DFT results

## ZrCa7N6 (No. 72)
DFT (r2SCAN) results
average Bader volume of Ca: 14.0 Å³
average Bader volume of Zr: 13.0 Å³
average Bader volume of N: 21.9 Å³

## Hf2ON2 (No. 12)
DFT (r2SCAN) results
average Bader volume of Hf: 10.4 Å³
average Bader volume of O: 12.3 Å³
average Bader volume of N: 13.0 Å³

## Ga3Sr2Ge4 (No. 64)
DFT (r2SCAN) results
average Bader volume of Sr: 18.6 Å³
average Bader volume of Ga: 18.6 Å³
average Bader volume of Ge: 25.2 Å³

## GaBa4O (No. 11)
DFT (r2SCAN) results
average Bader volume of Ba: 41.6 Å³
average Bader volume of Ga: 59.3 Å³
average Bader volume of O: 18.6 Å³

## GaZn3Rh4 (No. 139)
DFT (r2SCAN) results
average Bader volume of Rh: 16.1 Å³
average Bader volume of Zn: 10.4 Å³
average Bader volume of Ga: 10.8 Å³

## Co12YB6 (No. 166)
DFT (r2SCAN) results
average Bader volume of Y: 14.4 Å³
average Bader volume of Co: 10.3 Å³
average Bader volume of B: 7.8 Å³

## TaAgS3 (No. 63)
DFT (r2SCAN) results
average Bader volume of Ag: 20.4 Å³
average Bader volume of Ta: 11.7 Å³
average Bader volume of S: 20.3 Å³

## Zn9Ni4Ti11 (No. 65)
DFT (r2SCAN) results
average Bader volume of Ti: 11.5 Å³
average Bader volume of Ni: 16.3 Å³
average Bader volume of Zn: 17.8 Å³

## Ba2Mg4SnGe3 (P-4m2)
DFT (r2SCAN) results
average Bader volume of Ba: 28.7 Å³
average Bader volume of Mg: 7.8 Å³
average Bader volume of Sn: 40.0 Å³
average Bader volume of Ge: 42.9 Å³

## ScTiC2 (P63/mmc)
DFT (r2SCAN) results
average Bader volume of Sc: 9.9 Å³
average Bader volume of Ti: 8.7 Å³
average Bader volume of C: 13.4 Å³

## Pu2CeCs3S6 (No. 12)
r²SCAN+rVV10 results
average Bader volume of Cs: 36.6 Å³
average Bader volume of Ce: 20.8 Å³
average Bader volume of Pu: 21.1 Å³
average Bader volume of S: 32.5 Å³

## Ga4Zn4Y3 (No. 71)
DFT (r2SCAN) results
average Bader volume of Y: 16.7 Å³
average Bader volume of Zn: 18.7 Å³
average Bader volume of Ga: 21.9 Å³

## Y6AsP2S3 (No. 12)
DFT (r2SCAN) results
average Bader volume of Y: 15.2 Å³
average Bader volume of As: 31.6 Å³
average Bader volume of P: 30.1 Å³
average Bader volume of S: 28.3 Å³

## CaAs2P (No. 2)
DFT (r2SCAN) results
average Bader volume of Ca: 14.3 Å³
average Bader volume of As: 27.2 Å³
average Bader volume of P: 20.8 Å³

## C5H4BF3N2O3 (No. 29)
r²SCAN+rVV10 results
average Bader volume of C: 10.1 Å³
average Bader volume of H: 5.2 Å³
average Bader volume of B: 1.1 Å³
average Bader volume of O: 15.6 Å³
average Bader volume of N: 8.0 Å³
average Bader volume of F: 16.6 Å³

## AlGaSc (No. 62)
DFT (r2SCAN) results
average Bader volume of Sc: 12.3 Å³
average Bader volume of Ga: 28.1 Å³
average Bader volume of Al: 13.6 Å³

## AlZr2Mg (No. 123)
DFT (r2SCAN) results
average Bader volume of Mg: 6.6 Å³
average Bader volume of Zr: 23.1 Å³
average Bader volume of Al: 29.0 Å³

## Ga3Zn4PdY2 (No. 115)
DFT (r2SCAN) results
average Bader volume of Y: 16.6 Å³
average Bader volume of Pd: 21.4 Å³
average Bader volume of Zn: 16.6 Å³
average Bader volume of Ga: 19.5 Å³

## TaNb2Tc3 (P4/mmm)
DFT (r2SCAN) results
average Bader volume of Ta: 13.8 Å³
average Bader volume of Nb: 13.5 Å³
average Bader volume of Tc: 18.4 Å³

## ZrRb2Se3 (No. 63)
r²SCAN+rVV10 results
average Bader volume of Rb: 30.1 Å³
average Bader volume of Zr: 14.9 Å³
average Bader volume of Se: 42.8 Å³

## SrBiBS4 (C2/m)
r²SCAN+rVV10 results
average Bader volume of Sr: 19.4 Å³
average Bader volume of Bi: 23.2 Å³
average Bader volume of B: 3.8 Å³
average Bader volume of S: 28.7 Å³

## Zr3Sc2C4 (No. 12)
DFT (r2SCAN) results
average Bader volume of Sc: 11.5 Å³
average Bader volume of Zr: 14.3 Å³
average Bader volume of C: 16.4 Å³

## Cr2CdSeS3 (No. 44)
DFT (r2SCAN) results
average Bader volume of Cd: 20.3 Å³
average Bader volume of Cr: 10.2 Å³
average Bader volume of Se: 27.2 Å³
average Bader volume of S: 24.4 Å³

## Ca2Ag3Au (Cm)
DFT (r2SCAN) results
average Bader volume of Ca: 14.7 Å³
average Bader volume of Ag: 25.7 Å³
average Bader volume of Au: 29.9 Å³

## VF3·2H2O (P21/c)
r²SCAN+U+rVV10 results
average Bader volume of V: 7.8 Å³
average Bader volume of O: 16.3 Å³
average Bader volume of H: 1.5 Å³
average Bader volume of F: 14.6 Å³

## SnRhLa (No. 62)
DFT (r2SCAN) results
average Bader volume of La: 22.2 Å³
average Bader volume of Rh: 23.8 Å³
average Bader volume of Sn: 23.7 Å³

## FeB4 (Immm)
DFT (r2SCAN) results
average Bader volume of Fe: 8.0 Å³
average Bader volume of B: 7.0 Å³

## YLaAs2 (No. 166)
r²SCAN+rVV10 results
average Bader volume of La: 22.4 Å³
average Bader volume of Y: 16.0 Å³
average Bader volume of As: 34.6 Å³

## Zn15Cu2Ba2 (No. 166)
DFT (r2SCAN) results
average Bader volume of Ba: 25.0 Å³
average Bader volume of Cu: 15.0 Å³
average Bader volume of Zn: 16.5 Å³

## UO2(SeO3) (P21/m)
r²SCAN+rVV10 results
average Bader volume of U: 14.5 Å³
average Bader volume of Se: 15.6 Å³
average Bader volume of O: 14.7 Å³

## YFr3S3 (No. 12)
r²SCAN+rVV10 results
average Bader volume of Fr: 46.0 Å³
average Bader volume of Y: 17.1 Å³
average Bader volume of S: 42.8 Å³

## K2NpI4Cl2 (C2/m)
r²SCAN+U results
average Bader volume of K: 25.7 Å³
average Bader volume of Np: 20.1 Å³
average Bader volume of I: 54.4 Å³
average Bader volume of Cl: 36.8 Å³